Simulation summary

At the r2SCAN level, ordered MgSe0.5Te0.5 (#166) (-1.6% equibiaxial strain in (0001)) shows a lattice constant a of 3.972 Å, a lattice constant c of 19.97 Å, a density of 4.659 g/cm³, a mean distance to the nearest neighbour of 2.802 Å, a shortest distance from Mg to its first shell of neighbours of 2.769 Å and a longest distance from Mg to its first shell of neighbours of 2.901 Å.

According to HSE06, ScNbO4 (C2/m) (+1.6% biaxial strain in the (001) plane) has a lattice constant a of 13.06 Å, a lattice constant b of 3.952 Å, a lattice constant c of 6.778 Å, a density of 4.016 g/cm³, a mean distance to the nearest neighbour of 1.933 Å and a shortest distance from Nb to its first shell of neighbours of 1.790 Å.